{"compound": "ordered GeS0.5Se0.5", "space_group": "Pmn2_1", "system": "neutral Ge on the Se site (GeSe), 32 atoms per supercell", "method": "rev-vdW-DF2", "mean outward shift of the defect site's first shell of neighbours [Å]": 0.026, "largest shift of a host atom [Å]": 0.267}
{"compound": "sodium hexafluorophosphate", "space_group": "R-3", "system": "neutral missing Na atom (VNa), 32 atoms per supercell", "method": "PBEsol", "mean outward shift of the defect site's first shell of neighbours [Å]": 0.063, "largest shift of a host atom [Å]": 0.081}
{"compound": "BaTlSiH", "space_group": "P3m1", "system": "neutral missing Si atom (VSi), 36 atoms per supercell", "method": "PBEsol", "mean outward shift of the defect site's first shell of neighbours [Å]": -0.320, "largest shift of a host atom [Å]": 0.321}
{"compound": "GaAlP2", "space_group": "P-4m2", "system": "neutral Ga vacancy, 32-atom cell", "method": "PBEsol", "mean outward shift of the defect site's first shell of neighbours [Å]": -0.113, "largest shift of a host atom [Å]": 0.114}
{"compound": "zinc indium selenide", "space_group": "I-4", "system": "neutral In on the Zn site (InZn), biaxially strained by -1% in the (001) plane, cell of 35 atoms", "method": "PBEsol", "mean outward shift of the defect site's first shell of neighbours [Å]": 0.162, "largest shift of a host atom [Å]": 0.163}
{"compound": "ordered Mg0.6Zn0.4O", "space_group": "C2/m", "system": "neutral missing Zn atom (VZn), 30 atoms per supercell", "method": "PBE", "mean outward shift of the defect site's first shell of neighbours [Å]": 0.132, "largest shift of a host atom [Å]": 0.162}
{"compound": "ordered Sc0.25Al0.75N", "space_group": "Pm-3m", "system": "neutral Sc on the Al site (ScAl), 32 atoms per supercell", "method": "r2SCAN", "mean outward shift of the defect site's first shell of neighbours [Å]": 0.087, "largest shift of a host atom [Å]": 0.093}
{"compound": "CoNiSi4", "space_group": "P4/mmm", "system": "neutral Si on the Co site (SiCo), 24 atoms per supercell", "method": "PBEsol", "mean outward shift of the defect site's first shell of neighbours [Å]": 0.115, "largest shift of a host atom [Å]": 0.115}
{"compound": "YSc2AlN4", "space_group": "R3m", "system": "neutral missing Y atom (VY), 32 atoms per supercell", "method": "LDA", "mean outward shift of the defect site's first shell of neighbours [Å]": 0.108, "largest shift of a host atom [Å]": 0.121}
{"compound": "ordered Ge0.375Si0.625", "space_group": "Cm", "system": "neutral Ge on the Si site (GeSi) (site 1 of 5), 32 atoms per supercell", "method": "PBEsol", "mean outward shift of the defect site's first shell of neighbours [Å]": 0.040, "largest shift of a host atom [Å]": 0.040}
{"compound": "PtNiSi", "space_group": "P3m1", "system": "neutral Ni vacancy (13-fold site), 24-atom cell", "method": "PBE", "mean outward shift of the defect site's first shell of neighbours [Å]": -0.001, "largest shift of a host atom [Å]": 0.057}
{"compound": "HfZrSSe3", "space_group": "P3m1", "system": "neutral missing Hf atom (VHf), 24 atoms per supercell", "method": "PBE+D3(BJ)", "mean outward shift of the defect site's first shell of neighbours [Å]": -0.055, "largest shift of a host atom [Å]": 0.086}
{"compound": "CdZrSb2", "space_group": "P3m1", "system": "neutral missing Zr atom (VZr), 36 atoms per supercell", "method": "PBE", "mean outward shift of the defect site's first shell of neighbours [Å]": -0.034, "largest shift of a host atom [Å]": 0.192}
{"compound": "MoSSe", "space_group": "P3m1", "system": "neutral missing Se atom (VSe) (site 3 of 4), 36 atoms per supercell", "method": "PBE+D3(BJ)", "mean outward shift of the defect site's first shell of neighbours [Å]": -0.033, "largest shift of a host atom [Å]": 0.035}
{"compound": "2H-molybdenum ditelluride", "space_group": "P6_3/mmc", "system": "neutral missing Mo atom (VMo), 24 atoms per supercell", "method": "rVV10", "mean outward shift of the defect site's first shell of neighbours [Å]": -0.053, "largest shift of a host atom [Å]": 0.075}
{"compound": "ordered AlP0.6As0.4", "space_group": "I-4m2", "system": "neutral Al on the P site (AlP) (site 1 of 2), 50 atoms per supercell", "method": "r2SCAN", "mean outward shift of the defect site's first shell of neighbours [Å]": 0.170, "largest shift of a host atom [Å]": 0.204}
{"compound": "yttrium niobate", "space_group": "P2/c", "system": "neutral missing Y atom (VY), 24 atoms per supercell", "method": "PBEsol", "mean outward shift of the defect site's first shell of neighbours [Å]": 0.167, "largest shift of a host atom [Å]": 0.324}
{"compound": "SnGe2Si3N8", "space_group": "Pm", "system": "neutral Ge vacancy (site 2 of 2), 28-atom cell", "method": "PBE", "mean outward shift of the defect site's first shell of neighbours [Å]": 0.017, "largest shift of a host atom [Å]": 0.867}
{"compound": "ordered Ga0.5Al0.5As", "space_group": "P3m1", "system": "neutral missing Al atom (VAl) (site 1 of 4), 48 atoms per supercell", "method": "r2SCAN", "mean outward shift of the defect site's first shell of neighbours [Å]": -0.110, "largest shift of a host atom [Å]": 0.151}
{"compound": "YIn3N4", "space_group": "Pm-3m", "system": "neutral missing N atom (VN) (next to 4 In and 2 Y), 32 atoms per supercell", "method": "r2SCAN", "mean outward shift of the defect site's first shell of neighbours [Å]": 0.027, "largest shift of a host atom [Å]": 0.055}
{"compound": "ordered Mo0.5W0.5N", "space_group": "P-6m2", "system": "neutral W on the Mo site (WMo), 32 atoms per supercell", "method": "PBEsol", "mean outward shift of the defect site's first shell of neighbours [Å]": -0.020, "largest shift of a host atom [Å]": 0.021}
{"compound": "Ti3MoSi2C6", "space_group": "C2", "system": "neutral missing Si atom (VSi), 36 atoms per supercell", "method": "r2SCAN", "mean outward shift of the defect site's first shell of neighbours [Å]": 0.342, "largest shift of a host atom [Å]": 0.364}
{"compound": "ordered RuCl1.5Br1.5", "space_group": "Pm", "system": "neutral Br on the Cl site (BrCl) (site 5 of 6), 32 atoms per supercell", "method": "PBE+D3(BJ)", "mean outward shift of the defect site's first shell of neighbours [Å]": -0.003, "largest shift of a host atom [Å]": 0.026}
{"compound": "Nb2AsP", "space_group": "Cc", "system": "neutral P vacancy (site 1 of 2), 32-atom cell", "method": "r2SCAN", "mean outward shift of the defect site's first shell of neighbours [Å]": 0.029, "largest shift of a host atom [Å]": 0.052}